sinoite (disilicon dinitride oxide), vacant N site, charge 0, spin 1/2, about C1 symmetry by DD-PBE0 on HSE06 geometries (remark: a lower, rearranged state exists; the state is in doubt) -> total nitrogen spin population 0.18 electrons, total oxygen spin population 0.09 electrons, total silicon spin population 0.72 electrons
beta-silicon nitride, Sb atom occupying a Si lattice site, charge 0, spin 1/2, about Cs symmetry by r2SCAN on HSE06 geometries (remark: this charge is never the stable one) -> total nitrogen spin population 0.61 electrons, total antimony spin population 0.32 electrons, total silicon spin population 0.06 electrons
diamond cubic silicon [Fd-3m, No. 227], substitutional N impurity neighboring an O interstitial defect, charge 0, spin 1/2, about C1 symmetry by r2SCAN on HSE06 geometries -> total nitrogen spin population 0.06 electrons, total oxygen spin population 0.01 electrons, total silicon spin population 0.94 electrons
α-quartz silicon dioxide, N atom occupying an O lattice site, charge 0, spin 1/2, about C1 symmetry by r2SCAN on HSE06 geometries -> total nitrogen spin population 0.87 electrons, total oxygen spin population 0.12 electrons, total silicon spin population 0.01 electrons